Computed values

Calculations on ScIn2Y3Al6N12 (P31m) with SCAN (remark: doubtful: it includes the strain energy of another functional's geometry) yield a ΔE_mix vs. P3m1 InYAl2N4 and P3m1 ScYAl2N4 of 1.636 meV atom⁻¹.